First-principles data

crystal  system  functional  remark  initial-state Zn 1s core-level binding energy shift relative to the Zn average in the defect-free film [eV]  initial-state zinc 1s core-electron binding energy minus that of the same atom without the defect [eV]
a-InGaZnO₄ (low density, 5.24 g/cc)  Zn atom (bonded to 4 O; 3.68 Å from the defect) at interstitial H (charge -1; as H on metal; nearest metals In at 1.8 Å, In at 2.8 Å, Ga at 3.0 Å, Zn at 3.2 Å and In at 3.3 Å)  DFT (r2SCAN)  not checked against measurements; a learned potential made the glass; usually not the lowest form at this charge; includes a lasting rearrangement of the glass; without the cell's charged background, about 0.2 eV higher per unit of positive charge; with the core hole its sign may differ  -0.08  -0.13
a-In-Zn-O (cation ratio In:Zn = 1:3)  Zn atom (bonded to 3 O; to 4 O without the defect; 1.61 Å from the defect) at an O vacancy (charge 0; the missing O was bonded to 1 In and 3 Zn; nearest metals Zn at 1.6 Å, Zn at 1.8 Å, In at 1.9 Å, Zn at 3.1 Å and Zn at 3.2 Å)  DFT (r2SCAN)  not checked against measurements; a learned potential made the glass; it may ionize in a larger cell; with the core hole its sign may differ  1.00  0.72
amorphous indium gallium zinc oxide with an atomic ratio of In:Ga:Zn = 3:1:2  Zn atom (bonded to 4 O; 2.48 Å from the defect) at interstitial H (charge -1; as a hydroxyl; nearest metals Zn at 2.3 Å, Zn at 2.5 Å, In at 2.6 Å, In at 2.6 Å and In at 2.9 Å)  DFT (r2SCAN)  not checked against measurements; a learned potential made the glass; it may ionize in a larger cell; metals trap two of the electrons, and in HSE06 such forms are almost never as stable as charge +1; without the cell's charged background, about 0.2 eV higher per unit of positive charge; with the core hole its sign may differ  -0.03  0.30
amorphous indium gallium zinc oxide with an atomic ratio of In:Ga:Zn = 1:3:6  Zn atom (bonded to 4 O; 3.86 Å from the defect) at an O vacancy holding one H (charge -1; as H on metal; the missing O was bonded to 2 Ga and 1 Zn; nearest metals Ga at 1.8 Å, Zn at 2.0 Å, Ga at 2.4 Å, Zn at 2.5 Å and Zn at 3.1 Å)  DFT (r2SCAN)  not checked against measurements; a learned potential made the glass; it may ionize in a larger cell; metals trap two of the electrons, and in HSE06 such forms are almost never as stable as charge +1; without the cell's charged background, about 0.2 eV higher per unit of positive charge; with the core hole its sign may differ  0.10  0.07
amorphous indium gallium zinc oxide with an atomic ratio of In:Ga:Zn = 1:3:2  Zn atom (bonded to 5 O; 3.80 Å from the defect) at interstitial H (charge -1; as H on metal; nearest metals Zn at 1.7 Å, Zn at 2.1 Å, Ga at 2.5 Å, In at 3.2 Å and Zn at 3.4 Å)  DFT (r2SCAN)  not checked against measurements; a learned potential made the glass; usually not the lowest form at this charge; without the cell's charged background, about 0.2 eV higher per unit of positive charge; with the core hole its sign may differ  0.08  -0.07
a-Ga-Zn-O (cation ratio Ga:Zn = 2:1)  Zn atom (bonded to 4 O; 2.27 Å from the defect) at an O vacancy (charge +2; the missing O was bonded to 2 Ga and 2 Zn; nearest metals Ga at 1.8 Å, Zn at 2.3 Å, Zn at 2.6 Å, Ga at 2.6 Å and Zn at 3.0 Å)  DFT (r2SCAN)  not checked against measurements; a learned potential made the glass; includes a lasting rearrangement of the glass; without the cell's charged background, about 0.2 eV higher per unit of positive charge; with the core hole its sign may differ  0.63  0.25
amorphous indium gallium zinc oxide with an atomic ratio of In:Ga:Zn = 5:1:6  Zn atom (bonded to 4 O; 3.84 Å from the defect) at an O vacancy holding one H (charge -1; as H on metal; the missing O was bonded to 2 In and 2 Zn; nearest metals Zn at 2.0 Å, Zn at 2.1 Å, In at 2.1 Å, In at 2.3 Å and In at 3.7 Å)  DFT (r2SCAN)  not checked against measurements; a learned potential made the glass; metals trap two of the electrons, and in HSE06 such forms are almost never as stable as charge +1; includes a lasting rearrangement of the glass; without the cell's charged background, about 0.2 eV higher per unit of positive charge; with the core hole its sign may differ  0.24  0.06
a-In-Zn-O (cation ratio In:Zn = 1:5)  Zn atom (neighbours O at 1.90, 1.91 and 1.93 Å; nearest metal Zn at 3.09 Å; 2.34 Å from the defect) at an O vacancy (charge +2; the missing O was bonded to 4 Zn; nearest metals Zn at 1.9 Å, Zn at 2.3 Å, Zn at 2.3 Å, Zn at 2.6 Å and Zn at 3.1 Å)  DFT (r2SCAN)  not checked against measurements; a learned potential made the glass; without the cell's charged background, about 0.2 eV higher per unit of positive charge; with the core hole its sign may differ  0.72  0.94
amorphous In-Ga-Zn oxide (In:Ga:Zn = 2:1:3)  Zn atom (bonded to 5 O; 2.15 Å from the defect) at an O vacancy holding two H (charge +2; as one H on metal and a hydroxyl; the missing O was bonded to 1 In and 3 Zn; nearest metals Zn at 1.7 Å, Zn at 2.2 Å, Zn at 2.2 Å, In at 2.5 Å and Zn at 3.0 Å)  DFT (r2SCAN)  not checked against measurements; a learned potential made the glass; without the cell's charged background, about 0.2 eV higher per unit of positive charge; with the core hole its sign may differ  0.11  -0.10
amorphous indium gallium zinc oxide with an atomic ratio of In:Ga:Zn = 2:1:2  Zn atom (bonded to 4 O; 3.17 Å from the defect) at an O vacancy (charge +2; the missing O was bonded to 2 In and 2 Zn; nearest metals Zn at 1.8 Å, In at 2.3 Å, Zn at 2.9 Å, In at 2.9 Å and Zn at 3.2 Å)  DFT (r2SCAN)  not checked against measurements; a learned potential made the glass; without the cell's charged background, about 0.2 eV higher per unit of positive charge; with the core hole its sign may differ  0.14  0.00
a-Ga-Zn-O (cation ratio Ga:Zn = 1:5)  Zn atom (bonded to 4 O; 3.67 Å from the defect) at interstitial H (charge -1; as a hydroxyl; nearest metals Zn at 2.4 Å, Zn at 2.4 Å, Zn at 2.6 Å, Zn at 2.6 Å and Zn at 3.3 Å)  DFT (r2SCAN)  not checked against measurements; a learned potential made the glass; it may ionize in a larger cell; metals trap two of the electrons, and in HSE06 such forms are almost never as stable as charge +1; includes a lasting rearrangement of the glass; without the cell's charged background, about 0.2 eV higher per unit of positive charge; with the core hole its sign may differ  0.24  -0.03
amorphous indium gallium zinc oxide with an atomic ratio of In:Ga:Zn = 3:1:1  Zn atom (bonded to 5 O; 2.06 Å from the defect) at an O vacancy holding one H (charge -1; as H on metal; the missing O was bonded to 2 In and 2 Zn; nearest metals Ga at 1.6 Å, In at 1.6 Å, Zn at 2.1 Å, Ga at 3.2 Å and Zn at 3.4 Å)  DFT (r2SCAN)  not checked against measurements; a learned potential made the glass; it may ionize in a larger cell; metals trap two of the electrons, and in HSE06 such forms are almost never as stable as charge +1; without the cell's charged background, about 0.2 eV higher per unit of positive charge; with the core hole its sign may differ  -0.18  -0.32
amorphous indium gallium zinc oxide with an atomic ratio of In:Ga:Zn = 1:1:2  Zn atom (bonded to 4 O; 3.49 Å from the defect) at an O vacancy holding two H (charge +2; as one H on metal and a hydroxyl; the missing O was bonded to 2 In and 2 Zn; nearest metals In at 2.0 Å, Zn at 2.5 Å, In at 2.8 Å, Zn at 3.1 Å and Zn at 3.5 Å)  DFT (r2SCAN)  not checked against measurements; a learned potential made the glass; without the cell's charged background, about 0.2 eV higher per unit of positive charge; with the core hole its sign may differ  0.40  0.11
amorphous indium gallium zinc oxide with an atomic ratio of In:Ga:Zn = 1:1:4  Zn atom (bonded to 4 O; 3.80 Å from the defect) at an O vacancy holding one H (charge -1; as H on metal; the missing O was bonded to 1 Ga and 3 Zn; nearest metals Ga at 1.7 Å, Zn at 2.0 Å, Zn at 2.5 Å, Zn at 2.6 Å and Zn at 3.3 Å)  DFT (r2SCAN)  not checked against measurements; a learned potential made the glass; it may ionize in a larger cell; metals trap two of the electrons, and in HSE06 such forms are almost never as stable as charge +1; includes a lasting rearrangement of the glass; without the cell's charged background, about 0.2 eV higher per unit of positive charge; with the core hole its sign may differ  -0.04  -0.08
amorphous indium gallium zinc oxide with an atomic ratio of In:Ga:Zn = 4:2:3  Zn atom (bonded to 4 O; 2.60 Å from the defect) at an O vacancy (charge 0; the missing O was bonded to 2 In and 2 Zn; nearest metals In at 2.1 Å, Zn at 2.1 Å, Zn at 2.6 Å, In at 3.2 Å and In at 3.5 Å)  DFT (r2SCAN)  not checked against measurements; a learned potential made the glass; it may ionize in a larger cell; includes a lasting rearrangement of the glass; with the core hole its sign may differ  0.33  0.39
amorphous indium gallium zinc oxide with an atomic ratio of In:Ga:Zn = 3:2:1  Zn atom (bonded to 4 O; 3.06 Å from the defect) at an O vacancy holding two H (charge 0; as two H on metals; the missing O was bonded to 2 In, 1 Ga and 1 Zn; nearest metals Zn at 1.9 Å, Ga at 2.1 Å, In at 2.5 Å, In at 3.1 Å and In at 3.6 Å)  DFT (r2SCAN)  not checked against measurements; a learned potential made the glass; with the core hole its sign may differ  0.12  0.02